Computed values

trigonal AgCuCl₂ (P3m1, trigonal) by GFN1-xTB (tight binding) -> atomic volume 23.7 Å3/atom